Simulation summary

A film with its surfaces parallel to the (10-10) planes of LiTl$_{2}$TiCl$_{6}$ (around 12 Å in thickness, indices relative to the ordered structure's axes, outermost Cl exchanged for I) was studied in HSE06 hybrid DFT, where its net magnetic moment equals 0.10 μB per atom.
The (11-20) surface of rhombohedral ZnReF$_{6}$ [R-3] (t$_{film}$ = 5.2 Å) was studied in HSE06 hybrid DFT, where its surface energy equals 0.74 J/m².
CoB [I41/amd] was studied in DFT (PBEsol), where its calculated band gap equals 0.00 eV. As measured, CoB (Pnma) has a band gap of 0 eV (a metal, no gap).
Within DFT (PBEsol), the (10-10) surface of Ti6CoSe2 [P-62m] (5.9 Å film) is found to have a surface energy of 1.57 J/m².
orthorhombic BaZn$_{2}$O$_{3}$ [Immm] was studied in MACE-MPA-0 (machine-learned potential), where its volume equals 13.9 Å³ per atom.
rhombohedral Ba$_{6}$IrPt$_{2}$ [R-3] was studied in r2SCAN meta-GGA, where its density of states within about 0.4 eV of the Fermi level equals 0.632 states/eV per atom.
Within r2SCAN meta-GGA, substitutional Cd on the Mn site (Cd$_{Mn}$) in monoclinic Ca$_{2}$MnSbO$_{6}$ [P2$_{1}$/m] (1 of 4 replaced) (remark: not the ground state) is found to have a net spin moment of the cell of 11 μB and a largest spin moment on one atom of 3.418 μB.
orthorhombic La$_{4}$RuCu$_{3}$ [Pmm2] was studied in vdW-DF3-opt1, where its density of states within about 0.4 eV of the Fermi level equals 0.860 states/eV per atom.
The (010) surface of monoclinic KHO [P2$_{1}$/c] (t$_{film}$ = 5.9 Å) was studied in HSEsol, where its electron affinity equals 0.64 eV.
Within DFT-LDA, the (001) surface of orthorhombic LaCoGe$_{2}$ [Cmcm] (t$_{film}$ = 8.4 Å) is found to have a density of states within about 0.2 eV of the Fermi level of 0.879 states/eV per atom.
Within r2SCAN meta-GGA, the (11-20) surface of rhombohedral ordered CdS$_{0.4}$Se$_{0.6}$ [R3m] (t$_{film}$ = 6.3 Å) is found to have a surface energy of 0.42 J/m².
Within HSE06 hybrid DFT, monoclinic Zn$_{2}$Si$_{2}$P$_{3}$As [C2] is found to have a calculated widest gap near the Fermi level of 1.918 eV and a calculated gap between filled and empty levels of 1.918 eV.
Within rev-vdW-DF2, monoclinic Sn$_{5}$Pb$_{3}$Se$_{8}$ [Cm] is found to have a volume of 27.8 Å³ per atom.
Within r2SCAN meta-GGA, substitutional As on the S site (As$_{S}$) (site 2 of 2) in rhombohedral Sc$_{3}$InS$_{6}$ [R3] (4.17% As-doped) is found to have a calculated widest gap near the Fermi level of 0.772 eV and a calculated gap between filled and empty levels of 0.772 eV.
tetragonal Hf$_{2}$Pd$_{9}$Sn [P4/mmm] was studied in r2SCAN-L, where its density of states within about 0.4 eV of the Fermi level equals 0.174 states/eV per atom.
Cr substituting for Al (4-fold site) in rhombohedral Al4C3 [R-3m] (1 in 36) was studied in MACE-MPA-0 (machine-learned potential), where its substitution energy equals 0.78 eV.
MgTaVO6 [Cm] was studied in DFT (PBEsol), where its static dielectric constant equals 34.4.
Within HSE06 hybrid DFT, the (110) surface of monoclinic Rb$_{2}$TcBr$_{2}$I$_{4}$ [C2/m] (t$_{film}$ = 12.3 Å) is found to have a density of states within about 0.2 eV of the Fermi level of 0.417 states/eV per atom.
Substitutional Pd on the Au site (Pd$_{Au}$) in hexagonal NbAu$_{2}$ [P6/mmm] (1 of 18 replaced) was studied in r2SCAN meta-GGA, where its density of states within about 0.4 eV of the Fermi level equals 0.317 states/eV per atom.
Within r2SCAN meta-GGA, monoclinic Pd$_{3}$AuCu$_{2}$Sn$_{8}$ [Pm] is found to have a calculated band gap of 0.00 eV.
CaFe6Ge6 [P6/mmm] was studied in DFT (PBEsol) (remark: doubtful), where its lattice constant a equals 4.997 Å and its lattice constant c equals 8.002 Å.
Substitutional Y on the Sr site (Y$_{Sr}$) in double perovskite Sr$_{2}$CaWO$_{6}$ [P2$_{1}$/c] (1 of 8 replaced) was studied in r2SCAN meta-GGA, where its lattice constant a equals 5.720 Å, its lattice constant b equals 5.876 Å, its lattice constant c equals 9.948 Å, its mean distance from the doped site to its 8 nearest neighbours equals 2.503 Å and its change in volume per atom equals -1.081 %.
V substituting for Mo in MoCu [P4/mmm] (1 in 16) was studied in PET-OMat-S (machine-learned potential), where its substitution energy equals -0.30 eV.
Within r2SCAN+SOC, substitutional Bi on the W site (Bi$_{W}$) in beta-WP$_{2}$ (1 of 12 replaced) is found to have a density of states within about 0.4 eV of the Fermi level of 0.232 states/eV per atom.
Substitutional Y on the Ti site (Y$_{Ti}$) in α-TiAu (1 of 16 replaced) was studied in HISS, where its density of states within about 0.4 eV of the Fermi level equals 0.393 states/eV per atom.
Within BEEF-vdW, substitutional Sb on the Bi site (Sb$_{Bi}$) (9-fold site) in tetragonal Ba$_{7}$Bi$_{3}$O$_{2}$ [I4/mmm] (1 of 6 replaced) is found to have a density of states within about 0.4 eV of the Fermi level of 0.479 states/eV per atom.
Substitutional Ga on the Sn site (Ga$_{Sn}$) in tetragonal HfSnO$_{4}$ [P-42$_{1}$m] (1 of 4 replaced) was studied in r2SCAN meta-GGA, where its lattice constant a equals 4.785 Å, its lattice constant c equals 6.379 Å, its mean distance from the doped site to its 6 nearest neighbours equals 2.013 Å and its change in volume per atom equals -1.498 %.
Within AM05, a neutral Al-on-Mg antisite (next to 2 Cu and 10 Mg) in Mg14CuAl [P-6m2] (48-atom cell) (remark: doubtful) is found to have a density of states within about 0.4 eV of the Fermi level of 0.364 states/eV per atom.
orthorhombic NbWCo$_{10}$Pt$_{2}$Al$_{2}$ [Imm2] was studied in PET-OMat-S (machine-learned potential), where its volume equals 12.3 Å³ per atom.
monoclinic Ta$_{3}$NbV [C2/m] was studied in mBEEF (remark: doubtful: it includes the strain energy of another functional's geometry), where its formation energy equals 0.04 eV per atom.
Within HSE06 hybrid DFT, the (001) surface of monoclinic LaSbO$_{4}$ [C2/c] (t$_{film}$ = 4.1 Å) is found to have a calculated smallest direct gap of 3.773 eV.
Within DFT-LDA, P substituting for C in Ta4GaAlC2 [P-6m2] (1 in 8) (remark: doubtful: it includes the strain energy of another functional's geometry) is found to have a substitution energy of 2.25 eV.